Computed values

Within DFT-PBEsol, LuVBiO [Pmma, orthorhombic] is found to have a net magnetic moment of 0.00 μB per atom.
Ti2N2S [Cmc21, orthorhombic] (under uniaxial strain of -2% in the [001] direction) was studied in DFT-r2SCAN, where its longest distance from Ti to its first shell of neighbours equals 1.908 Å and its mean transverse strain equals 0.491 %.
Within DFT (LDA), Ti3InO [Cmcm, orthorhombic] (remark: doubtful: it includes the strain energy of another functional's geometry) is found to have a formation energy of -1.41 eV per atom.
Ru3Al2Si [Cmmm] was studied in MACE-MPA-0 (machine-learned potential), where its shear modulus (Hill average) equals 130.6 GPa, its Young's modulus (Hill average) equals 327.1 GPa, its Poisson's ratio (Hill average) equals 0.253, its longitudinal speed of sound in a polycrystal equals 7.000 km/s, its transverse speed of sound in a polycrystal equals 4.027 km/s and its elastic Debye temperature equals 562.7 K.
Within r2SCAN0, In2ZrBr2I4 [C2/m] is found to have a calculated band gap of 3.33 eV.
Within DFT-PBEsol, Fe2Ir4GaAl [P4/mmm] is found to have a density of states within about 0.2 eV of the Fermi level of 0.705 states/eV per atom, a spin polarisation near the Fermi level of -70.02 %, a largest spin moment on one atom of 3.107 μB, an orbital moment of the most magnetic element of 0.072 μB, a shear modulus (Hill average) of 95.55 GPa and a Young's modulus (Hill average) of 254.8 GPa.
Within DFT-PBEsol, Ni7AgIn4 [Imm2, orthorhombic] (under an applied pressure of 5 GPa) is found to have a density of states within about 0.4 eV of the Fermi level of 0.669 states/eV per atom.
Within DFT-HSE06, Li2HPS4 [P1, triclinic] (-3% uniaxial deformation along [100], cell otherwise fixed) is found to have a mean distance to the nearest neighbour of 1.940 Å.
Mg2Sc2Ti [I4/mmm] was studied in DFT-HSE06, where its density of states within about 0.2 eV of the Fermi level equals 0.380 states/eV per atom.
BaPbHgO2I2 [Cm, monoclinic] was studied in TPSS, where its mean electron effective mass equals 0.77 electron masses.
Within mTASK, Mn3Sn2 [Pnma, orthorhombic] is found to have a calculated band gap of 0.00 eV.
Within DFT-HSE06, Co7Ge3Si [P-6m2, hexagonal] (remark: doubtful) is found to have a formation energy of -0.13 eV per atom.
Nb2MoO6 [P3, trigonal] was studied in DFT-PBEsol, where its calculated band gap equals 0.00 eV.
Pb2Cd2SSe3 [Cm] (at 3 GPa) was studied in WC, where its hole mass (harmonic mean over directions) equals 0.430 m_e.
Within DFT-PBEsol, MgY2Se4 [Fmm2] (remark: doubtful: a label or description may not fit the structure that was computed) is found to have a calculated band gap of 0.00 eV.
Within DFT-PBEsol, Cd3HgS4 [R3m, rhombohedral] is found to have a mean electron effective mass of 0.06 electron masses.
Within PBEsol+DMFT, Mn2CuC [R-3m, rhombohedral] is found to have a calculated band gap of 0.00 eV.
BaCaAl4O8 [Pm, monoclinic] (-0.75% biaxial strain parallel to (100)) was studied in EV93, where its onset of strong absorption (10 per μm) equals 5.855 eV, its reflectance at 589 nm equals 8.824 %, its refractive index at 589 nm equals 1.845, its extinction coefficient at 589 nm equals 0.000, its refractive index at 193 nm equals 2.233 and its extinction coefficient at 193 nm equals 0.253.
Co6IrGe4 [P3m1, trigonal] was studied in DFT-PBEsol, where its bulk modulus equals 189 GPa.
Within DFT-r2SCAN, CaCu5-type LaNi5 is found to have a net magnetic moment of 0.29 μB per atom.
chalcopyrite AgInS2 [I-42d] was studied in revTPSS, where its calculated smallest direct gap equals 0.512 eV. When it is measured, the band gap is 1.9 eV (chalcopyrite, direct, at unspecified low temperature, electroreflectance).
Within optPBE-vdW, Sr2ScRuO6 [Fm-3m] (remark: not the ground state) is found to have a net magnetic moment of 0.28 μB per atom.
Ba3SnHf2O9 [P4/mmm, tetragonal] (under an applied pressure of 1.5 GPa) was studied in DFT-r2SCAN, where its volume equals 14.2 Å³ per atom.
Within DFT-HSE06, TiNbN2 [P4/mmm, tetragonal] (+0.8% biaxial strain parallel to (001)) (remark: doubtful) is found to have an energy relative to the unstrained cell of 2.964 meV/atom.
SrAl2SnO6 [P-3m1, trigonal] was studied in MACE-MPA-0+D3(BJ) (machine-learned potential) (remark: without LO-TO splitting), where its highest zone-center phonon frequency equals 898 cm⁻¹.
A 2D sheet of InSiTe3 (biaxial in-plane strain ε = +1.5%) was studied in DFT-r2SCAN, where its ionization potential equals 5.61 eV.
SiGeC2 [P3m1, trigonal] (under an applied pressure of 2 GPa) was studied in DFT-PBEsol, where its hole mass (harmonic mean over directions) equals 0.576 m_e.
Nb3Co8Ni [P3m1, trigonal] (under an applied pressure of 12 GPa) was studied in DFT-r2SCAN, where its net magnetic moment equals 0.63 μB per atom.
Hf7Co6 [R-3m, rhombohedral] was studied in MACE-MPA-0 (machine-learned potential), where its elastic constant C44 equals 29.72 GPa, its Poisson's ratio (Hill average) equals 0.343, its longitudinal speed of sound in a polycrystal equals 4.178 km/s, its transverse speed of sound in a polycrystal equals 2.041 km/s and its elastic Debye temperature equals 271.3 K.
Ruddlesden-Popper Ba2SnO4 [I4/mmm] (-1% uniaxial strain along [110]) was studied in r2SCANh, where its onset of strong absorption (10 per μm) equals 5.217 eV, its reflectance at 589 nm equals 10.55 %, its refractive index at 589 nm equals 1.962, its extinction coefficient at 589 nm equals 0.000, its refractive index at 193 nm equals 2.412 and its extinction coefficient at 193 nm equals 0.431.
Sr4Zr3O10 [I4/mmm, tetragonal] (under uniaxial strain of +3% in the [100] direction) was studied in TM, where its mean electron effective mass equals 0.54 electron masses.
Mg2Hg2ZnTe5 [R3m, rhombohedral] (R3m chemical order, 0% hetero-pairs) was studied in DFT-PBEsol, where its volume equals 32.8 Å³ per atom.